First-principles data

compound  symmetry  method  formation energy [eV/atom]  experiment
CaNi4O8  R-3m  r²SCAN+U  -1.27  -
PbCl2  P63mc  r²SCAN+rVV10  -1.38  PbCl2 (C23, Pnma): formation enthalpy -359.4 kJ/mol (298.15 K)